Calculated properties

When Pt on Si's site next to S on Si's site in diamond cubic Si (Fd-3m) (charge 0, spin 1, about C3v symmetry, nucleus: Si with 4 Si at 2.35 to 2.36 Å, 6.05 Å from the atom with the most spin, mean of 3 alike) is calculated with DD-PBE0 on HSE06 geometries (remark: the ground state is unsure; sensitive to the k-mesh; rough, as it's sensitive to the k-mesh; the isotropic part lacks core polarization), the Si-29 contact hyperfine constant is -4.56 MHz and the ²⁹Si dipolar hyperfine coupling T (A∥ = a<sub>iso</sub> + 2T) is -0.93 MHz.
We ran PBEsol on HSE06 geometries on F on C's site next to vanadium (V, which isn't a vacancy) on Si's site in 4H-SiC (P63mc) (4H polytype, charge 0, spin 1, on the hexagonal site of Si and the quasi-cubic site of C, about Cs symmetry, nucleus: Si with 4 C at 1.85 to 1.91 Å, 3.09 Å from the atom with the most spin, mean of 2 alike) (remark: the isotropic part lacks core polarization) and found that its Si-29 contact hyperfine constant is -21.2 MHz and its ²⁹Si dipolar hyperfine coupling T (A∥ = a<sub>iso</sub> + 2T) is -0.93 MHz.